Computed values

r2SCAN gives a Sc dopant on an Al site adjacent to a B dopant on an Al site (ScAl–BAl) in aluminium nitride (charge 0, C1 symmetry, atom: the defect's B, with 4 N as neighbours) a single-atom (Einstein) wavenumber (stiffest axis, with all other atoms held) of 664 cm-1, a single-atom (Einstein) wavenumber (middle axis, with all other atoms held) of 612 cm-1 and a single-atom (Einstein) wavenumber (softest axis, with all other atoms held) of 570 cm-1.
r2SCAN on HSE06 geometries predicts that a N dopant on an O site adjacent to a Ca dopant on an Y site (NO–CaY) in bixbyite yttrium sesquioxide (charge -1, spin 1/2, on the Y site with 6 O at a mean 2.28 Å, about C1 symmetry, nucleus: O with 3 Y at 2.21 to 2.29 Å and 1 Ca at 2.38 Å, 3.1 Å from the atom with the most spin) has a quadrupole coupling eQVzz/h of ¹⁷O of -1.06 MHz and a net spin on the atom (in its Voronoi cell) of 0.013 electrons.